Simulation summary

[r²SCAN+rVV10] bare Cu(100) surface, surface Cu atom (bonded to H and 8 Cu, and to Si of the adsorbate; 0.1 Å above the adsorbate-free surface's top heavy atom) beside reacted SiH2Cl2 (split into ClH2Si (on Cu) and Cl (on Cu)), at a coverage of 0.99/nm² (remark: other products may be lower): bonded Cu–H distance = 1.70 Å, minimum Cu–Cu bond length = 2.49 Å, maximum bond distance r_max(Cu–Cu) = 2.63 Å, Cu–Si(ads) bond length = 2.37 Å